With SOGGA, we obtain for AuScTe2 [I-42d, no. 122] (remark: without LO-TO splitting) a top optical phonon of 242 cm⁻¹.
With r2SCAN, we obtain for Zr3Nb3Ir2 [Pmm2] (on the lattice of Ti3Nb3Ir2) an electron-phonon coupling constant λ of 0.489 and an electrons' mean free path at 300 K of 4.309 nm.
Calculations on Au6Zn2Cu [P-1] with PET-MAD-S 1.6 (machine-learned potential) (remark: doubtful) yield a bulk modulus of 115 GPa.
With PBEsol, we obtain for InB4P5 [Imm2, no. 44] an energy of formation of -0.17 eV per atom.
With evGW@r2SCAN, we obtain for PbCl4 [C2/c] a calculated band gap of 4.67 eV.
Calculations on SrIr2As2 [I4/mmm, no. 139] with PBEsol yield a resistivity times mean free path, ρλ (in the basal plane) of 18.41 10⁻¹⁶ Ω m², a resistivity times mean free path, ρλ (along c) of 11.32 10⁻¹⁶ Ω m² and a Poisson's ratio (Hill average) of 0.382.
With HSE12s, we obtain for Zr2NbCN [C2] a density of states within about 0.2 eV of the Fermi level of 0.280 states/eV per atom.
With HSE06, we obtain for FeB-type TiSi [Pnma] a density of states within about 0.2 eV of the Fermi level of 0.151 states/eV per atom.